DFT results

r2SCAN+U gives Ni3CoO4 in R-3m a ρ_calc of 6.69 g/cc and a ΔE vs. competing phases of 2 meV atom⁻¹.